DFT results

[HISS] oxygen interstitial near the heterointerface of an amorphous Al2O3 film on amorphous In3GaZn2O8, 3.6 Å into the amorphous Al2O3 from interface 1, bonded to 1 Al + 1 In + 1 O at charge +1, bonded to 3 Al at charge -2 (remark: one site in one model; the same calculation in HSE06 missed its lab check): transition level above valence band of amorphous In3GaZn2O8 (0/-2) = 2.28 eV